Simulation summary

Calculations on Al2S3 (Cc) with DFT-r2SCAN yield a distance to the next valence band of 0.20 eV.